{"formula": "bare Mo(110)", "case": "MoCl5 adsorbed, 1.12 nm² cell", "xc": "r2SCAN+rVV10", "remark": "a lower, reacted state exists", "shortest Mo–Mo distance between the molecule and the surface [angstrom]": 2.58, "minimum Cl(molecule)–Mo(surface) distance [angstrom]": 2.41, "relative lengthening of the molecule's most elongated Mo-Cl bond upon adsorption [%]": 16, "net Bader charge of the adsorbed molecule [e]": -1.80}